DD-r²SCANH predicts that C<sub>6</sub>H<sub>6</sub>F<sub>8</sub>O<sub>6</sub> in C2/c (external pressure of 2 GPa) has a theoretical minimum vertical band gap of 9.622 eV. r2SCAN predicts that Ag3P11 in Cm (+1% biaxial strain in the (100) plane) has a theoretical minimum vertical band gap of 1.417 eV.